Calculated properties

* Cd2MnS3 in Imm2: MACE-MPA-0 (machine-learned potential) energy of formation -0.63 eV/atom
* InSb(110) slab, slab thickness = 9.3 Å: revTPSS ionization energy 4.60 eV; vs measured: ionisation energy = 4.77 eV (single crystal, (110) face, 300 K, p-type, 5e14 cm-3, photoelectric emission)
* Ba3CdFe2O6 in C2/m: DFT-PBE largest spin moment on one atom 3.045 μB
* LaScO3 in C2/m: DFT-PBE hole mass (harmonic mean over directions) 2.217 m_e